| compound | symmetry | method | remark | formation energy [eV per atom] |
|---|---|---|---|---|
| Pb₃CdS₄ | Pmmm | rSCAN | doubtful: it includes the strain energy of another functional's geometry | -0.67 |